Simulation summary

| Formula | Space group | System | Functional | Result |
|---|---|---|---|---|
| magnesium oxide (MgO) | Fm-3m | Mg-site vanadium, charge state 0, 3 unpaired spins | DFT-HSE06 | distance from V to O (the 6 nearest O) 2.14 Å; stretching force constant between V and O (the 6 nearest O) 4.6 eV/Å² |
| bixbyite indium(III) oxide | Ia-3 | In-site vanadium, In position of site symmetry C2, defect charge +2 | DFT-HSE06 | distance from V to O (the 2 nearest O) 1.77 Å; stretching force constant between V and O (the 2 nearest O) 12.7 eV/Å²; distance from V to O (the 3rd to 4th nearest O) 1.81 Å; stretching force constant between V and O (the 3rd to 4th nearest O) 9.3 eV/Å²; distance from V to O (the 5th to 6th nearest O) 2.28 Å; stretching force constant between V and O (the 5th to 6th nearest O) -2.5 eV/Å² |
| corundum (aluminum oxide) | - | Al-site vanadium, net charge: -1, number of unpaired electrons: 3 | DFT-HSE06 | distance from V to O (the 3 nearest O) 2.02 Å; stretching force constant between V and O (the 3 nearest O) 9.7 eV/Å²; distance from V to O (the 4th to 6th nearest O) 2.08 Å; stretching force constant between V and O (the 4th to 6th nearest O) 6.4 eV/Å² |